Simulation summary

Crystal, Case, Functional, Remark, Minimum bond distance r_min(Ga–O) [Å], Longest Ga–O bond [Å]
clean (010) surface of β-Ga2O3, "surface Ga atom (bonded to 4 O; 0.7 Å below the adsorbate-free surface's top heavy atom) beside intact adsorbed MoF6, coverage = 0.73/nm2", r2SCAN+rVV10, "the surface is metastable, as it has a lower form; partly dissociated, with a bond stretched by over 18%; at best metastable, as a reacted form is lower; a bond of the surface opens", 1.80, 2.09